the gas-phase reaction CH3 → CH2 + H
functional: PBE0-D3(BJ)
C-H bond length to the leaving ligand in the reactant: 1.079 Å
Σ(Wiberg-Mayer bond orders) to the leaving ligand: 0.96
relaxed stretching force constant of the bond being broken: 578 N/m
q$_{Bader}$(leaving ligand) in the reactant: 0.04 e
unrelaxed electronic dissociation energy: 489 kJ mol⁻¹

Mo_5 on O-terminated TiN(111), O filling every site of the next N layer, unreacted with the surface
functional: RPBE
remark: the same calculation in r2SCAN+rVV10 missed its lab check; an idealized termination
energy of the heaped or upright form less the flat-lying form: -0.91 eV

AuAl [P2$_1$/m, #11], Al antisite on the Au site (Al$_{Au}$), the 2e Au site whose nearest neighbor is Al at 2.59 Å, cell with β = 92°
functional: RPBE + defect scattering theory
remark: not checked against measurements
isotropic average of the dilute-limit defect resistivity per at.%: 6.33 μΩ cm per at.%

adsorbed Ge adatom on a free-standing single puckered layer of GeSe
functional: hybrid DFT (HSE06)
remark: such values missed their lab check
double donor level (2+/+) above E$_v$: 0.14 eV
double donor level (2+/+) below E$_c$: 1.77 eV
ε(+2/+1) vs. vacuum: -4.97 eV

non-crystalline In–Ga–Zn oxide with [In]:[Ga]:[Zn] = 2:1:3, In atom (neighbours O at 2.10, 2.13, 2.19, 2.20, 2.27 and 2.37 Å; nearest metal In at 3.06 Å; 5.25 Å from the defect) at an O vacancy (charge +1; the missing O was bonded to 2 In and 1 Zn; nearest metals In at 2.1 Å, In at 2.3 Å, Zn at 2.3 Å, In at 3.0 Å and In at 3.2 Å)
functional: HSE06 on r2SCAN geometries
remark: not checked against measurements; a learned potential made the glass; this method's Ga and In couplings were 30 to 70% too small in two measured radicals; the isotropic part lacks core polarization; this form is never the stable one in HSE06
A$_{iso}$(¹¹⁵In): 91.0 MHz
smallest-magnitude principal value of the ¹¹⁵In hyperfine tensor: 87.0 MHz
principal ¹¹⁵In hyperfine coupling constant of intermediate magnitude: 87.0 MHz
principal hyperfine parameter A$_{ii}$ of ¹¹⁵In (largest in magnitude): 98.0 MHz

O-deficient, Ba-doped monoclinic ZrO$_2$ (P21/c), 6.25% of cation sites holding Ba and 3.12% of O sites empty for charge neutrality, stress-free, one quasi-random Zr30Ba2O62 cell
functional: DFT (LDA)
remark: not checked against measurements
orientationally averaged ε$_∞$: 5.26

initially unpassivated platinum (111) surface with hydrogen adsorbed to an areal density of 5.0 atoms/nm², reaction H(g) → H(surface), 0.80 nm² cell
functional: rev-vdW-DF2//r2SCAN+rVV10
remark: r2SCAN+rVV10 missed its lab check; r2SCAN+rVV10's magnetism here may be an artefact
avg. reaction energy, zero to current coverage: -2.89 eV

o-ZrO$_2$ (Pca2₁, polar) with 3.12% of O sites vacant and uncompensated, stress-free, Zr32O62 cell
functional: DFT-PBEsol
remark: not checked against measurements
mean static dielectric constant at fixed strain: 26.2
orientationally averaged ε$_∞$: 6.09
long-axis (a) static dielectric constant, strain-clamped: 23.1
constant-strain static dielectric constant, b-axis component: 28.5
ε$_c$ at fixed strain (static, polar axis): 27.1

H_i defect in amorphous In-Zn oxide, cation ratio In:Zn = 5:1, 174-atom sample no. 6, Fermi level at the conduction band minimum, against ½H2
functional: hybrid DFT (HSE06)
remark: a learned potential made the glass; not checked against measurements
formation energy of the energetically most favourable site, charge +1: -1.63 eV
minimum formation energy across sites in the -1 charge state, excluding non-hydride configurations at -1: 0.98 eV

reaction Ru(acac)2(CO)2(g) + SiCl4(g) + 9 H2(g) → RuSi(s) + 5 C2H4(g) + 2 CO(g) + 4 HCl(g) + 4 H2O(g), acac: acetylacetonate
functional: ωB97M-V with measured sublimation enthalpies and rev-vdW-DF2's formation energy of the solid
remark: this method missed its lab check
enthalpy change of the reaction at 298 K: 3.30 eV

hydroxylated monoclinic HfO2(-111), with 2.3 terminal OH and 2.3 bridging OH per nm², band of the O-H stretch of hydrogen-bonded OH bonded to two Hf (the 3rd highest in wavenumber of 3 such; one mode per cell) at the reacting site after the step (O)2HfCl2* + H2O → (O)2HfCl(OH)* + HCl (earlier: HfCl4 binds at O-H and loses Cl as HCl, then the grafted group loses Cl as HCl to another O-H), 1.3 nm² cell
functional: r2SCAN+rVV10
remark: not checked against measurements; the product may have lower forms
absolute IR intensity A per cell (E-field perpendicular to the surface): 28 km/mol

isolated Sb⁰–Bi⁰ atom pair, lowest electronic state found, spin-unrestricted
functional: scalar-relativistic r2SCAN
S² expectation value at an internuclear distance of 1.5 Å: 0.00
S² expectation value at an internuclear distance of 1.6 Å: 0.00
S² expectation value at an internuclear distance of 1.8 Å: 0.00
S² expectation value at an internuclear distance of 2 Å: 0.00
S² expectation value at an internuclear distance of 2.2 Å: 0.00
S² expectation value at an internuclear distance of 2.4 Å: 0.00

the reaction CH3NH* → CH3* + NH* on Ni/Si-terminated NiSi(111)
functional: harmonic transition-state theory on rev-vdW-DF2
remark: this method missed its lab check on barriers
log10(k$_1$/s⁻¹), forward step, T = 200 °C: -7.3
log10(k$_1$/s⁻¹), forward step, T = 300 °C: -3.8
log10(k$_1$/s⁻¹), forward step, T = 400 °C: -1.3
log₁₀(k_−1/s⁻¹), reverse step, per site with θ = 1 for each reacting adsorbate, T = 300 °C: -11.9

gas-phase dissociative electron attachment e⁻ + AlMe2(SiMe3) → AlMe(SiMe3)⁻ + CH3
functional: PBE0-D3(BJ)//ωB97X-D3(BJ)
remark: not checked against measurements
thermodynamic threshold energy at 0 K: 2.32 eV

NbN [P-6m2], interstitial Co
functional: optB86b-vdW on r2SCAN geometries
remark: not checked against measurements
dissolution energy of Co, referenced to bulk Co: 5.75 eV

GaN(0001) with a mixed termination of 75% Ga–NH$_2$ and 25% Ga–NH$_3$, after F replaces 1.0 × 10¹⁴ NH$_2$ per cm², 1.05 nm² cell
functional: rev-vdW-DF2//r2SCAN+rVV10
remark: the polar slab has an unscreened field
modification-induced vacuum level shift, measured against the potential deep inside the slab: 0.19 eV

reaction Ru(dmpd)* → Ru(CH3C(CH2)CHC(CH2)CH2)* + H* on Ru(10-15), dmpd: 2,4-dimethylpentadienyl
functional: optB88-vdW//rev-vdW-DF2
remark: this method puts whole depositions too far uphill
energy of reaction with all species adsorbed separately: -0.13 eV

elementary step CH$_3$CH(CH$_3$)OH* → CH$_3$CH(CH$_2$)OH* + H* on CO-covered Rh(111) with 9.9 preadsorbed CO per nm², 1.01 nm² cell
functional: harmonic transition-state theory on optB88-vdW//rev-vdW-DF2
remark: the same calculation in rev-vdW-DF2 missed its lab check on clean surfaces' barriers; any barrier to entering the layer is left out; may be too fast, as any rise to the separated fragments isn't counted
base-10 logarithm of the reaction probability per incident gas molecule at 300 °C, if not blocked by the layer: -6.4

one added water molecule (whole or as two hydroxyls) in amorphous In-Ga-Zn oxide (In:Ga:Zn = 2:3:1), at a site beside a void where it rests at charge 0 as two hydroxyls, with O bonded to Ga at 1.85 Å, Ga at 2.09 Å, and O bonded to Ga at 1.91 Å, Zn at 2.09 Å, Fermi level at the conduction band minimum, against water vapour
functional: DD-PBE0
remark: a learned potential made the glass; not checked against measurements, and a related check on crystals missed; without dispersion; one site in one model
ΔE$_f$ (charge 0): -0.60 eV

breaking of the silicon-silicon bond in Si(SiH$_3$)F$_2$-SiH$_3$ (a molecular model of silicon) by the F⁻ ion in water, 3 further explicit waters, etchant at 1 mol/L, an alternative to the lowest path found, associative path
functional: DLPNO-CCSD(T)/CBS//B3LYP-D4 plus ωB97M-V/SMD solvation
remark: this method missed its lab check; rough, as a constrained structure stands in for a saddle
maximum Gibbs energy rise from the reactants or any minimum to a later transition state at 25 °C: 60.4 kJ mol⁻¹

LiTaO$_3$ [R3c, #161], LiNbO3-type structure, in shear on (0001) along [2-1-10], other stresses relaxed
functional: DFT (r2SCAN)
d(Ta–O) of the most stretched bond at shear strain γ = 0%: 2.068 Å
d(Ta–O) of the most stretched bond at shear strain γ = 1.4%: 2.088 Å
d(Ta–O) of the most stretched bond at shear strain γ = 3.5%: 2.123 Å
d(Ta–O) of the most stretched bond at shear strain γ = 7%: 2.198 Å
d(Ta–O) of the most stretched bond at shear strain γ = 10.5%: 2.301 Å
d(Ta–O) of the most stretched bond at shear strain γ = 12.2%: 2.359 Å

the reactant complex of the gas-phase protolysis BBr3 + HCOOH → BBr2OCHO + HBr, singlet
functional: ωB97X-D3(BJ)
interatomic distance R(B-Br) for the bond cleaved during the reaction: 2.03 Å
B-Br MBO (bond broken on reaction): 1.06
interatomic distance R(H-O) for the bond cleaved during the reaction: 1.00 Å
H-O MBO (bond broken on reaction): 0.84
B–O distance (bond formed in the reaction): 1.56 Å
boron-oxygen bond order from Mayer analysis for the bond that the reaction forms: 0.79

a Si vacancy near the interface of Si3N4 on Si(001), 3.8 Å into the Si from interface 1
functional: TASK
remark: one site in one model; one charge is only metastable; includes a wider rearrangement of the stack; the same calculation in HSE06 missed its lab check
E(+2/+1) − E$_V$, with E$_V$ of Si: -0.19 eV

HfF$_4$ (100), reaction HfBr3* + F* + HBr(g) → HfBr4* + HF(g) at a top Hf atom (originally bonded to 6 F), 1.52 nm² cell
functional: rev-vdW-DF2//r2SCAN+rVV10
remark: not checked against measurements; a state may be metastable
energy of reaction for ligand uptake: 0.75 eV